Computed values

Task: estimate the HISS result for interstitial aluminum (Al_i) in aluminum nitride (total spin moment of 1 μB in the 0 charge state and 0 μB in the -1 charge state, with a metastable structure in the -1 charge state).
Answer: mass-weighted displacement ΔQ between the charge states (0/-1) 1.71 amu^½ Å and largest displacement of an atom between the charge states (0/-1) 0.14 Å

Q: What does DD-r2SCAN give for the germanium–sulfur complex (GeSi–SSi) in silicon (N↑ − N↓ equivalent to 1 μB at q = +1 and 0 μB at q = 0)?
A: The mass-weighted displacement ΔQ between the charge states (+1/0) is 1.05 amu^½ Å and the largest displacement of an atom between the charge states (+1/0) is 0.12 Å.

Q: What does DD-r2SCAN give for a gold interstitial defect (Au_i) in gallium arsenide (total spin moment of 1 μB in the 0 charge state and 0 μB in the -1 charge state, with a metastable structure in the -1 charge state) (remark: one charge is never the lowest (negative U))?
A: The mass-weighted displacement ΔQ between the charge states (0/-1) is 5.46 amu^½ Å and the largest displacement of an atom between the charge states (0/-1) is 0.40 Å.

Task: estimate the DD-r2SCAN result for aluminum-site carbon (CAl) in α-alumina (N↑ − N↓ equivalent to 0 μB at q = +1 and 1 μB at q = 0).
Answer: mass-weighted displacement ΔQ between the charge states (+1/0) 1.54 amu^½ Å and largest displacement of an atom between the charge states (+1/0) 0.20 Å

Task: estimate the HISS result for yttrium-site antimony (SbY) in cubic yttrium oxide (Ia-3) (Y sublattice position coordinated by 6 O atoms, mean separation 2.28 Å, total spin magnetization 0 μB (charge state 0), 1 μB (charge state -1), metastable state of the -1 defect) (remark: one charge is never the lowest (negative U)).
Answer: mass-weighted displacement ΔQ between the charge states (0/-1) 6.32 amu^½ Å and largest displacement of an atom between the charge states (0/-1) 0.51 Å

Q: What does hybrid DFT (HSE06) give for antisite oxygen on the nitrogen sublattice (ON) in sinoite (disilicon dinitride oxide) (total spin moment of 0 μB in the -1 charge state and 1 μB in the -2 charge state, with a metastable structure in the -1 charge state) (remark: one charge is never the lowest (negative U))?
A: The mass-weighted displacement ΔQ between the charge states (-1/-2) is 4.82 amu^½ Å and the largest displacement of an atom between the charge states (-1/-2) is 0.46 Å.

Q: What does DD-r2SCAN give for interstitial O next to interstitial O in β-Si3N4 (P63/m) (net spin 1 μB at charge -1 and 0 μB at charge -2)?
A: The mass-weighted displacement ΔQ between the charge states (-1/-2) is 3.10 amu^½ Å and the largest displacement of an atom between the charge states (-1/-2) is 0.46 Å.

Q: What does hybrid DFT (HSE06) give for a vacancy of Hf in HfZrO4 (Pc) (net spin 0 μB at charge -2 and 1 μB at charge -3, in a metastable form at charge -3) (remark: one charge is never the lowest (negative U))?
A: The mass-weighted displacement ΔQ between the charge states (-2/-3) is 5.58 amu^½ Å and the largest displacement of an atom between the charge states (-2/-3) is 1.07 Å.